| Crystal | Symmetry | System | Functional | Exfoliation energy in HSE06+TS [meV/Å²] |
|---|---|---|---|---|
| Nb3Se2 | I4/mmm | scheme: MBD-FI, parts: layers | HSE06+TS | 72.7 |